Calculated properties

Q: What does r2SCAN+rVV10 give for monoclinic CuC4N2H4Cl2 [C2/m, #12]?
A: The mean atomic spin moment of copper including its induced spin density is 1 Bohr magnetons.

Task: estimate the r²SCAN result for Tb2RuGe2 [C2/m].
Answer: formation energy -0.88 eV per atom

Q: What does r²SCAN give for orthorhombic Ba2InSi [Amm2, #38]?
A: The lightness (L*) is 71, the CIELAB red-green coordinate a* is 2, the CIELAB b* is -3 and the C*ab is 4.

Task: estimate the r²SCAN result for hexagonal Ge3Nb5 [P6_3/mcm, #193].
Answer: plasma frequency ωp 2.16 eV, root-mean-square Fermi velocity 2.46 ×10⁵ m/s, ρλ 28.4 ×10⁻¹⁶ Ω m², lowest free-carrier plasma energy 1.89 eV, maximum plasma frequency 2.61 eV and resistivity × MFP along the best axis 21.3 ×10⁻¹⁶ Ω m²

Q: What does r²SCAN give for tetragonal Ga2LaPd4 [P4_2/mnm, #136]?
A: The atomic volume is 17.7 Å^3/atom.

Task: estimate the r²SCAN result for tetragonal AgAl3Ga4La2 [P-4m2, #115].
Answer: electric field gradient (EFG) Vzz at lanthanum nuclei 3.88 ×10²¹ V/m², La-site field-gradient asymmetry parameter 0.65, La quadrupolar coupling magnitude 19.3 MHz, maximum lanthanum nuclear quadrupole resonance (NQR) frequency 3.95 MHz, electric field gradient (EFG) Vzz at silver nuclei -4.67 ×10²¹ V/m² and Ag-site field-gradient asymmetry parameter 0.00

Task: estimate the r²SCAN result for CoIn6Sn2 [P-62m].
Answer: mean Bader charge on cobalt atoms -0.56 e, mean Bader charge on indium atoms 0.20 e and mean Bader charge on tin atoms -0.31 e

Q: What does r²SCAN give for cubic AgMg2 [Fd-3m, #227]?
A: The shortest Mg–Ag distance is 2.73 angstrom.